Computed values

According to DFT-HSE06, Mn on B's site in BN (space group F-43m) (charge +2, spin 1, about Td symmetry, nucleus: B with 4 N at 1.56 to 1.58 Å, 4.44 Å from the atom with the most spin, mean of 12 alike) (remark: in a test radical the isotropic part was over 25% off the all-electron value) has an a_iso(¹¹B) of 0.07 MHz and a dipolar hyperfine coupling T of ¹¹B (A∥ = a_iso + 2T) of 0.30 MHz.